Computed values

SnSiO₄ (C222₁) | DFT (PBEsol) | ε(0): 5.5
FeAuSe₂ (R3m), (112̄0) facet, 8.2 Å film | DFT (PBE) (remark: doubtful: the cells may differ in a second way, such as a distortion that only some of them made, so their differences needn't come from the stated change) | electronic density of states near the Fermi level (within about 0.2 eV): 0.779 states/eV per atom | DOS spin polarization near EF: -33.15 % | maximum site-projected spin moment: 2.437 μB
Al₆InP₅As₂ (Imm2) | DFT (PBEsol) | calculated width of the largest electronic gap close to EF: 1.087 eV | calculated HOMO-LUMO gap: 1.087 eV
ZnCdS₂ (P3m1), Bi(S) (next to 3 Cd and 1 Zn), 1 in 18 | DFT (PBEsol) | unit-cell parameter a: 3.944 Å | lattice parameter c: 6.648 Å | average distance from the impurity site to the 4 nearest atoms: 2.713 Å | change in average atomic volume: 2.117 %
MgGaInO₄ (R3m), (112̄0) facet, 8.4 Å film | DFT (PBE) (remark: doubtful: it includes the strain energy of another functional's geometry) | E_surf: 1.08 J/m2
AgLi₄Cl₅ (I4/mmm) | PET-MAD-S 1.6 (machine-learned potential) | lowest ω_opt(Γ) (< 0 if imaginary): 43.24 cm^-1
Zr₃Hf (P6̄m2), (112̄0) facet, 4.8 Å film | DFT (PBE) (remark: doubtful: it includes the strain energy of another functional's geometry) | E_surf: 1.66 J/m2
WMoSe3Te (C2/m), sheet, 1 layer | DFT (r2SCAN) | electron effective mass m*: 0.48 m_e
H₄Pb₂CuO₄Cl₂ (P4mm), neutral V(Pb), 26-atom cell | PBE+U | calculated width of the largest electronic gap close to EF: 2.624 eV | calculated HOMO-LUMO gap: 0.435 eV
zinc-blende InP (F-43m) | DFT (PBE) | calculated lowest direct bandgap: 0.444 eV; vs observed: band gap 1.34 eV (298 K)
GaNO4 (I-4), (100) surface, 9.1 Å film | DFT (r2SCAN) | electron affinity: 4.58 eV
Co₃FeTi₄ (Im3̄m) | DFT (PBE) (remark: doubtful: it includes the strain energy of another functional's geometry) | energy relative to the composition-weighted average of TiFe and TiCo in their Pm3̄m forms: 1.615 meV per atom
Ti₂CN (R3̄m), (112̄0) facet, 4.5 Å film | DFT-LDA | electronic density of states near the Fermi level (within about 0.2 eV): 0.435 states/eV per atom
orthorhombic ZnGeN2 (Pna21) | HSE06@PBE | calculated energy gap: 2.93 eV; vs observed: band gap 3.3 eV (approximate value)
ZnPtCa₂ (Amm2) | BLYP | electronic density of states near the Fermi level (within about 0.2 eV): 0.556 states/eV per atom | avg. Fermi velocity vF: 4.896 10⁵ m/s
LiVO₃ (lithium metavanadate) (C2/c) | DFT (PBEsol) | mass density: 2.292 g/cm^3 | mean nearest-neighbour (NN) spacing: 1.743 Å | unit-cell parameter a: 11.05 Å | length of lattice vector b: 11.55 Å | lattice parameter c: 5.568 Å | angle between the a and c axes of the conventional cell: 120.2 degrees; vs observed: LiVO3 (monoclinic, C2/c): density 3.0005 g/cm³